First-principles data

InGaZnO4 (amorphous, quench rate = 270 K/ps), Zn atom (neighbours O at 1.92, 1.94 and 2.03 Å; H at 1.59 Å; nearest metal Zn at 2.82 Å; 1.59 Å from the defect) at interstitial H (charge -1; as H on metal; nearest metals Zn at 1.6 Å, In at 1.8 Å, Zn at 3.0 Å, Ga at 3.2 Å and In at 3.3 Å)
functional: r2SCAN ΔSCF
remark: not checked against measurements; a learned potential made the glass; usually not the lowest form at this charge; includes a lasting rearrangement of the glass; without the cell's charged background, about 0.2 eV higher per unit of positive charge
core-electron binding energy shift ΔCEBE of Zn 2p from the Zn mean in the defect-free film: -0.68 eV

a-Al2O3/a-InGaZnO4 interface with a nearby oxygen vacancy, 3-coordinated site (all Al) in amorphous Al2O3, 5.1 Å away from interface 2
functional: HSE06
remark: one site in one model; shallow levels aren't counted; includes a wider rearrangement of the stack; a lower structure may be missing
q for E_VBM ≤ E_F ≤ E_CBM in a-InGaZnO4: 2 e

clean (100) surface of TiN, RuO4 adsorbed on a full inhibitor layer of pivalic acid (bound by tBuCOOH → C5H9O2* + ½ H2; 3.9 per nm²), surface cell area 1.78 nm²
functional: transition-state theory on optB88-vdW//r2SCAN+rVV10
remark: not checked against measurements; each molecule is taken to wait as the bound ion; its electronic state is in doubt; the adsorbed precursor is ionized, so this holds only at about one per cell; the reference layer relaxed to a lower form; with estimated vibrations
Arrhenius parameter E_a of molecular desorption at 250 °C: 0.94 eV
log10 of the rate coefficient for molecular desorption in s⁻¹ at 150 °C: 4.2
log10 of the rate coefficient for molecular desorption in s⁻¹ at 250 °C: 6.3
log10 of the rate coefficient for molecular desorption in s⁻¹ at 350 °C: 7.8

a-InZnO (In:Zn = 1:2), O atom (neighbours Zn at 2.07 Å (which has 4 O), In at 2.09 Å (4 O), In at 2.13 Å (5 O), In at 2.64 Å (5 O); 2.39 Å from the defect) at an O vacancy (charge +1; the missing O was bonded to 2 In and 1 Zn; nearest metals Zn at 1.7 Å, In at 1.8 Å, In at 2.3 Å, In at 3.3 Å and Zn at 3.6 Å)
functional: LAK on r2SCAN geometries
remark: not checked against measurements; a learned potential made the glass; this form is never the stable one in HSE06
¹⁷O Fermi contact term: -42.3 MHz
smallest-magnitude ¹⁷O A-tensor principal component: -32.9 MHz
intermediate-magnitude ¹⁷O A-tensor principal component: -33.4 MHz
¹⁷O hyperfine coupling A_zz (largest-magnitude principal value): -60.5 MHz

W substituting for Al at the Σ5 (310)[001] symmetric tilt grain boundary in CsCl-type NiAl, one solute atom per 0.78 nm²
functional: RPBE
remark: not checked against measurements
free-surface minus interface segregation energy per solute atom (Rice-Wang, negative = embrittling), with the most stable site on either fracture surface: -0.07 eV

a-SiO2 slab with 4.1 surface OH per nm², reaction [C2H2N3]* + HfCl4 → Cl* + [C2H2N3]HfCl3 at a full inhibitor layer of 1,2,4-triazole (bound by triazole + OH* → C2H2N3* + H2O; 3.4 per nm²), less one molecule per cell,, surface cell area 1.45 nm²
functional: optB88-vdW//r2SCAN+rVV10
remark: not checked against measurements; one patch of a glass that a learned potential made; the slab has a lower form
ΔE_TS (vs. separated reactants): -0.22 eV
activation energy from the adsorbed state: 1.44 eV
ΔE, separated reactants → adsorbed products: -1.32 eV
ΔE_r for non-interacting reactants going to non-interacting products: 0.31 eV

C in Fd-3m, cubic, Mg(C) center
functional: DD-RSH-CAM
shortest Mg–C separation, defect charge -2: 1.82 Å
magnesium displacement from the lattice site in the -2 charge state: 0.01 Å

gaseous W(CO)5(N2), name: pentacarbonyl(dinitrogen)tungsten
functional: binary-encounter-Bethe (BEB) theory on Hartree-Fock orbitals with an ωB97M-V threshold
remark: not checked against measurements; its ionization threshold is unsure; Hartree-Fock's electronic state may differ from DFT's
electron-impact TICS at 8 eV: 0.0111 Å²
electron-impact TICS at 10 eV: 1.04 Å²
electron-impact TICS at 12 eV: 2.12 Å²
electron-impact TICS at 15 eV: 3.45 Å²
electron-impact TICS at 20 eV: 6.09 Å²
electron-impact TICS at 30 eV: 12.3 Å²

gaseous WFCl5, name: pentachlorofluorotungsten
functional: ωB97M-V//ωB97X-D3(BJ)
remark: not checked against measurements; far from the other functionals
E(neutral) − E(anion) with both at the neutral equilibrium geometry: 4.18 eV
electron affinity E(optimized neutral) − E(optimized anion): 4.42 eV
anion vertical electron detachment energy (VEDE): 4.61 eV

hydroxylated anatase TiO2(001) (4.7 terminal OH nm⁻²) after exchange of 3.1 OH nm⁻² for Cl, reaction OH(surface) + 1/2 Cl2(g) → Cl(surface) + 1/2 O2(g) + 1/2 H2(g), 1.28 nm² supercell
functional: r2SCAN+rVV10
remark: not checked against measurements
coverage-averaged reaction energy, 0 → this coverage: 1.48 eV

4H-SiC in P63mc, Ti on Si's site, 4H polytype, charge -1, spin 1/2, on the quasi-cubic site of Si, about C1 symmetry, nucleus: Si with 4 C at 1.83 to 1.90 Å, 3.15 Å from the atom with the most spin
functional: DD-PBE0 on HSE06 geometries
remark: not fully relaxed; sensitive to the k-mesh; the isotropic part lacks core polarization
isotropic ²⁹Si hyperfine parameter A_iso: -21.8 MHz
axial component b of the ²⁹Si hyperfine tensor (A∥ = a + 2b): -1.15 MHz

gas-phase reaction CoCp(CO)2 + Si(OH)4 → Co(OSi(OH)3)(CO)2 + CpH, second reactant: a molecular model of a silanol, in a model with no Si-H; surface modeled: silica
functional: ωB97X-D3(BJ)
r(Co–C) of the reacting bond in the first reactant: 2.06 Å
Mayer's bond order for the reacting cobalt-carbon bond in the first-listed reactant: 2.08
q_Hirshfeld(Co) in the first reactant: 0.00 e
internuclear distance of the reacting H–O bond in the second reactant: 0.96 Å
MBO of the reacting H–O bond in reactant 2: 0.94

Cl at a subsurface interstitial site of Si-terminated NiSi2(111), Cl: 2.0 at./nm², strongest-binding site ≤ 2.58 Å deep
functional: rev-vdW-DF2
remark: a host atom moved far off its site; metastable, as a structure with a displaced host atom lies over 1 eV lower
perpendicular height of chlorine measured from the outermost atoms of the clean surface: -2.25 Å
d_min(Cl–Ni): 2.13 Å
d_min(Cl–Si): 2.15 Å
AIM atomic charge q_Cl: -0.84 e

sublimation 1/2 Hf2(C6H18N4Si)2(NMe2)4(s) → HfC10H30N6Si(g) (C6H18N4Si has SMILES CN(C)[Si]([N-2])(N(C)C)N(C)C), P21/c molecular crystal with 2 formula units in the primitive unit cell
functional: rev-vdW-DF2
remark: this method missed its lab check on differences between like compounds; probably too high, as the crystal has no thermal expansion or disorder
molar sublimation entropy Δ_subS_m(298 K, 1 bar): 280 J/(mol K)

ordered Hf0.5Zr0.5O2 in Pc, monoclinic, Cu(Hf) center, total spin moment of 3 μB in the 0 charge state and 2 μB in the -1 charge state
functional: r2SCAN
remark: the same atoms are lower as another defect; the spin is unsure; from an extrapolated curve; such values missed their lab check
ΔE_rel at q = 0, initial geometry q = -1: 0.83 eV
Huang–Rhys factor on the q = 0 potential energy surface, starting from the q = -1 structure: 25

Σ7 (321)[-111] symmetric tilt grain boundary in bcc Fe
functional: r2SCAN
remark: not checked against measurements; r2SCAN probably overstates its magnetism
separation energy per unit area with respect to the crystal's relaxed free surfaces: 3.98 J/m2